Computed values

crystal, space group, system, theory, remark, "binding energy (of the most stable configuration found, positive if they attract) [eV]"
copper (Cu), Fm-3m, "substitutional-interstitial Cl-H pair (Cl on the Cu site), 108-atom host supercell", PBEsol on rescaled r²SCAN geometries, not checked against measurements, 0.041